Computed values

crystal; case; functional; remark; result
amorphous In-Ga mixed oxide with a molar In-to-Ga ratio of 1:2; O atom (bonded to 1 In and 2 Ga at 1.83 to 2.16 Å) (the lower in coupling of 2 such), defect-free, melt-quenched sample 6; r²SCAN; "such values missed their lab check; a learned potential made the glass; the sign means little, as η is near 1"; "oxygen-17 quadrupolar coupling C_Q 3.65 MHz; electric field gradient asymmetry parameter 0.97"
amorphous In-Ga mixed oxide with a molar In-to-Ga ratio of 1:5; "O atom (neighbours Ga at 1.90 Å (which has 4 O), Ga at 2.00 Å (3 O), Ga at 2.02 Å (3 O), In at 2.31 Å (6 O); 2.87 Å from the defect) at an O vacancy holding one H (charge -1; as H on metal; the missing O was bonded to 3 Ga; nearest metals Ga at 2.0 Å, Ga at 2.2 Å, Ga at 2.2 Å, Ga at 3.4 Å and In at 3.5 Å)"; r²SCAN; "such values missed their lab check; a learned potential made the glass; it may ionize in a larger cell; metals trap two of the electrons, and in HSE06 such forms are almost never as stable as charge +1"; "oxygen-17 quadrupolar coupling C_Q -2.75 MHz; electric field gradient asymmetry parameter 0.54"
low-density a-InGaZnO₄ (ρ = 5.53 g/cm³); "O atom (bonded to 2 In and 1 Ga; 2.76 Å from the defect) at an O vacancy holding two H (charge 0; as two H on metals; the missing O was bonded to 3 In and 1 Ga; nearest metals Ga at 1.9 Å, In at 2.3 Å, In at 2.4 Å, In at 2.8 Å and Zn at 3.3 Å)"; r²SCAN; "such values missed their lab check; a learned potential made the glass; includes a lasting rearrangement of the glass; the sign means little, as η is near 1"; "oxygen-17 quadrupolar coupling C_Q 4.36 MHz; electric field gradient asymmetry parameter 0.92"
amorphous In-Ga mixed oxide with a molar In-to-Ga ratio of 2:1; "O atom (bonded to 2 In and 1 Ga; 3.26 Å from the defect) at an O vacancy holding one H (charge -1; as H on metal; the missing O was bonded to 1 In and 2 Ga; nearest metals In at 1.5 Å, Ga at 2.1 Å, Ga at 2.1 Å, In at 3.2 Å and Ga at 3.4 Å)"; r²SCAN; "such values missed their lab check; a learned potential made the glass; the structure isn't a minimum in HSE06; it may ionize in a larger cell; metals trap two of the electrons, and in HSE06 such forms are almost never as stable as charge +1"; "oxygen-17 quadrupolar coupling C_Q 5.19 MHz; electric field gradient asymmetry parameter 0.05"
amorphous Ga-Zn mixed oxide with a molar Ga-to-Zn ratio of 5:1; "O atom (bonded to 2 Ga and 1 Zn; 3.00 Å from the defect) at an O vacancy holding two H (charge +2; as one H on metal and a hydroxyl; the missing O was bonded to 3 Ga; nearest metals Ga at 1.9 Å, Ga at 2.0 Å, Ga at 2.1 Å, Zn at 3.0 Å and Ga at 3.1 Å)"; LAK on r2SCAN geometries; "such values missed their lab check; a learned potential made the glass"; oxygen-17 quadrupolar coupling C_Q 4.42 MHz
amorphous Ga-Zn mixed oxide with a molar Ga-to-Zn ratio of 1:5; "O atom (bonded to 2 Ga and 1 Zn; 3.59 Å from the defect) at interstitial H (charge +1; as a hydroxyl; nearest metals Ga at 2.4 Å, Zn at 2.4 Å, Zn at 2.5 Å, Ga at 2.6 Å and Zn at 2.7 Å)"; r²SCAN; "such values missed their lab check; a learned potential made the glass"; "oxygen-17 quadrupolar coupling C_Q 5.14 MHz; electric field gradient asymmetry parameter 0.63"
amorphous In-Ga-Zn oxide (In:Ga:Zn = 10:1:1); "O atom (bonded to 4 In; 3.44 Å from the defect) at an O vacancy (charge +2; the missing O was bonded to 2 In and 1 Zn; nearest metals Zn at 1.7 Å, In at 2.5 Å, In at 2.6 Å, In at 3.4 Å and In at 3.5 Å)"; LAK on r2SCAN geometries; "such values missed their lab check; a learned potential made the glass; the sign means little, as η is near 1"; oxygen-17 quadrupolar coupling C_Q 1.65 MHz
non-crystalline In–Ga–Zn oxide with [In]:[Ga]:[Zn] = 2:1:1; "O atom (bonded to 2 In and 2 Zn; 2.89 Å from the defect) at an O vacancy holding one H (charge -1; as H on metal; the missing O was bonded to 2 In and 1 Ga; nearest metals In at 2.0 Å, In at 2.1 Å, Ga at 2.1 Å, Zn at 2.7 Å and Zn at 3.2 Å)"; HSE06 on r2SCAN geometries; "such values missed their lab check; a learned potential made the glass; it may ionize in a larger cell; metals trap two of the electrons, and in HSE06 such forms are almost never as stable as charge +1"; oxygen-17 quadrupolar coupling C_Q 1.44 MHz
non-crystalline In–Ga–Zn oxide with [In]:[Ga]:[Zn] = 3:1:1; "O atom (bonded to 3 In and 1 Zn; 3.77 Å from the defect) at an O vacancy (charge 0; the missing O was bonded to 3 In; nearest metals In at 1.7 Å, In at 1.9 Å, In at 2.0 Å, In at 3.6 Å and Zn at 3.7 Å)"; LAK on r2SCAN geometries; "such values missed their lab check; a learned potential made the glass"; oxygen-17 quadrupolar coupling C_Q -1.88 MHz
amorphous In-Zn oxide (In:Zn = 5:1); O atom (bonded to 2 In and 2 Zn at 2.02 to 2.16 Å), defect-free, quenched sample 7; r²SCAN; "such values missed their lab check; a learned potential made the glass"; "oxygen-17 quadrupolar coupling C_Q 4.34 MHz; electric field gradient asymmetry parameter 0.56"
amorphous In-Zn mixed oxide with a molar In-to-Zn ratio of 2:1; "O atom (bonded to 4 In and 1 Zn; 3.06 Å from the defect) at interstitial H (charge -1; as H on metal; nearest metals In at 1.9 Å, In at 1.9 Å, In at 2.5 Å, In at 3.1 Å and In at 3.4 Å)"; HSE06 on r2SCAN geometries; "such values missed their lab check; a learned potential made the glass; the structure isn't a minimum in HSE06; usually not the lowest form at this charge; includes a lasting rearrangement of the glass"; oxygen-17 quadrupolar coupling C_Q -1.56 MHz
amorphous Ga-Zn oxide (Ga:Zn = 1:2); "O atom (bonded to 2 Ga and 1 Zn; 3.64 Å from the defect) at an O vacancy (charge 0; the missing O was bonded to 4 Zn; nearest metals Zn at 1.4 Å, Zn at 1.4 Å, Zn at 1.7 Å, Zn at 3.1 Å and Zn at 3.4 Å)"; HSE06 on r2SCAN geometries; "such values missed their lab check; a learned potential made the glass; the sign means little, as η is near 1"; oxygen-17 quadrupolar coupling C_Q -4.63 MHz
amorphous In-Ga-Zn oxide (In:Ga:Zn = 5:1:3); "O atom (bonded to 4 In; 2.97 Å from the defect) at an O vacancy holding one H (charge +1; as H on metal; the missing O was bonded to 2 In and 2 Zn; nearest metals Zn at 1.9 Å, Zn at 2.0 Å, In at 2.2 Å, In at 2.4 Å and Ga at 3.3 Å)"; LAK on r2SCAN geometries; "such values missed their lab check; a learned potential made the glass"; oxygen-17 quadrupolar coupling C_Q 2.64 MHz
non-crystalline In–Ga–Zn oxide with [In]:[Ga]:[Zn] = 2:3:1; "O atom (bonded to 1 In, 2 Ga and 1 Zn; 3.04 Å from the defect) at an O vacancy holding one H (charge +1; as H on metal; the missing O was bonded to 1 In, 1 Ga and 2 Zn; nearest metals Zn at 1.9 Å, Zn at 2.0 Å, Ga at 2.1 Å, In at 2.4 Å and In at 3.3 Å)"; HSE06 on r2SCAN geometries; "such values missed their lab check; a learned potential made the glass"; oxygen-17 quadrupolar coupling C_Q 2.79 MHz
amorphous Ga-Zn mixed oxide with a molar Ga-to-Zn ratio of 2:1; O atom (bonded to 2 Ga and 1 Zn at 1.85 to 2.05 Å), defect-free, melt-quenched sample 3; HSE06 on r2SCAN geometries; "such values missed their lab check; a learned potential made the glass; the sign means little, as η is near 1"; oxygen-17 quadrupolar coupling C_Q -4.91 MHz
non-crystalline In–Ga–Zn oxide with [In]:[Ga]:[Zn] = 2:1:2; "O atom (bonded to 2 In and 1 Ga; 3.36 Å from the defect) at an O vacancy (charge 0; the missing O was bonded to 2 Ga and 1 Zn; nearest metals Ga at 1.3 Å, Zn at 1.9 Å, Ga at 2.7 Å, Zn at 2.8 Å and In at 3.4 Å)"; LAK on r2SCAN geometries; "such values missed their lab check; a learned potential made the glass; includes a lasting rearrangement of the glass"; oxygen-17 quadrupolar coupling C_Q 6.33 MHz
non-crystalline In–Ga–Zn oxide with [In]:[Ga]:[Zn] = 5:1:6; "O atom (bonded to 1 Ga and 3 Zn; 3.71 Å from the defect) at an O vacancy (charge +2; the missing O was bonded to 2 In and 2 Zn; nearest metals Zn at 2.2 Å, In at 2.2 Å, Zn at 2.6 Å, In at 2.6 Å and Ga at 3.3 Å)"; r²SCAN; "such values missed their lab check; a learned potential made the glass"; "oxygen-17 quadrupolar coupling C_Q -1.93 MHz; electric field gradient asymmetry parameter 0.61"
amorphous In-Ga mixed oxide with a molar In-to-Ga ratio of 3:1; "O atom (bonded to 2 In and 1 Ga; 3.58 Å from the defect) at an O vacancy holding one H (charge +1; as H on metal; the missing O was bonded to 4 In; nearest metals In at 1.9 Å, In at 2.3 Å, In at 2.6 Å, In at 2.8 Å and In at 3.3 Å)"; LAK on r2SCAN geometries; "such values missed their lab check; a learned potential made the glass"; oxygen-17 quadrupolar coupling C_Q 5.14 MHz
am-Ga₂O₃; "O atom (bonded to 3 Ga; 3.86 Å from the defect) at interstitial H (charge +1; as a hydroxyl; nearest metals Ga at 2.4 Å, Ga at 2.7 Å, Ga at 3.1 Å, Ga at 3.3 Å and Ga at 3.3 Å)"; HSE06 on r2SCAN geometries; "such values missed their lab check; a learned potential made the glass"; oxygen-17 quadrupolar coupling C_Q 6.03 MHz
non-crystalline In–Ga–Zn oxide with [In]:[Ga]:[Zn] = 1:3:2; "O atom (bonded to 2 In and 1 Ga; 3.83 Å from the defect) at interstitial H (charge +1; as a hydroxyl; nearest metals Ga at 2.4 Å, Zn at 2.6 Å, In at 3.0 Å, Ga at 3.1 Å and Zn at 3.3 Å)"; LAK on r2SCAN geometries; "such values missed their lab check; a learned potential made the glass"; oxygen-17 quadrupolar coupling C_Q 5.13 MHz
non-crystalline In–Ga–Zn oxide with [In]:[Ga]:[Zn] = 3:2:1; "O atom (bonded to 1 In, 1 Ga and 2 Zn; 2.80 Å from the defect) at interstitial H (charge +1; as a hydroxyl; nearest metals Ga at 2.4 Å, Zn at 2.4 Å, Zn at 2.6 Å, In at 2.6 Å and In at 2.7 Å)"; r²SCAN; "such values missed their lab check; a learned potential made the glass"; "oxygen-17 quadrupolar coupling C_Q -2.08 MHz; electric field gradient asymmetry parameter 0.28"
amorphous Ga-Zn mixed oxide with a molar Ga-to-Zn ratio of 1:1; "O atom (bonded to 1 Ga and 3 Zn; 2.60 Å from the defect) at an O vacancy (charge 0; the missing O was bonded to 1 Ga and 3 Zn; nearest metals Zn at 1.4 Å, Zn at 1.8 Å, Zn at 2.1 Å, Ga at 2.2 Å and Ga at 3.5 Å)"; r²SCAN; "such values missed their lab check; a learned potential made the glass; the sign means little, as η is near 1"; "oxygen-17 quadrupolar coupling C_Q 2.50 MHz; electric field gradient asymmetry parameter 0.97"
non-crystalline In–Ga–Zn oxide with [In]:[Ga]:[Zn] = 1:1:4; "O atom (bonded to 4 Zn; 3.47 Å from the defect) at interstitial H (charge -1; as H on metal; nearest metals Zn at 1.6 Å, Zn at 1.8 Å, Zn at 2.7 Å, Zn at 3.0 Å and Ga at 3.1 Å)"; LAK on r2SCAN geometries; "such values missed their lab check; a learned potential made the glass; usually not the lowest form at this charge"; oxygen-17 quadrupolar coupling C_Q 1.55 MHz
non-crystalline In–Ga–Zn oxide with [In]:[Ga]:[Zn] = 1:2:1; O atom (bonded to 3 Ga at 1.89 to 1.93 Å), defect-free, melt-quenched sample 5; r²SCAN; "such values missed their lab check; a learned potential made the glass"; "oxygen-17 quadrupolar coupling C_Q 4.64 MHz; electric field gradient asymmetry parameter 0.61"